Computed values

crystal, symmetry, case, theory, result
FeBaSeO6, P312, on the lattice of BaFeTeO6, DFT (LDA), largest spin moment on one atom 1.718 μB
SrCr2V2O8, P1, -, PBE+U, largest spin moment on one atom 3.020 μB
barium uranium manganese sulfide (Ba2UMnS6), Fm-3m, -, r²SCAN+SOC, "largest spin moment on one atom 4.001 μB; largest orbital moment on one atom, in size 0.428 μB"
strontium chromium germanide (Sr2Cr3Ge2), Pmma, -, DFT-PBE, largest spin moment on one atom 2.940 μB